{"formula": "t-HfO2 (112) slab in vacuum (P42/nmc, 8 cation layers)", "case": "indexed on a 3.6 × 3.6 × 5.2 Å cell, with 3 HCl taken up on each face per 36 Å² cell", "xc": "r2SCAN+rVV10", "remark": "not checked against measurements; it may have no barrier to the lower form; sensitive to the arrangement of H; only metastable", "relative change in interlayer spacing from the bulk value for cation layers 7 and 8 (layer 1 at the face with the higher vacuum level) [%]": 1.7}